DFT results

Formula & Case & Theory & Remark & E(TS) − E(adsorbed reactants) [eV] & ETS relative to the separated reactants [eV] & Reverse activation barrier Ea,r with respect to the adsorbed products [eV] \\
\hline
hydroxylated α-cristobalite SiO₂(101) (single silanols, 4.9 OH/nm²) & reaction Ge-O-H* + AlMe3 → Ge-O-AlMe2* + CH4 (next cycle's ligand exchange; following O-H* + GeCl4 → O-GeCl3* + HCl and then O-GeCl3* + H2O → O-GeCl2(OH)* + HCl and then O-GeCl2(OH)* + H2O → O-GeCl(OH)2* + HCl and then O-GeCl(OH)2* + H2O → O-Ge(OH)3* + HCl; the grafted Ge is bonded to one O of the surface), 1.63 nm² cell & rev-vdW-DF2//r2SCAN+rVV10 & r2SCAN+rVV10 missed its lab check on barriers & 0.49 & -0.57 & 1.57 \\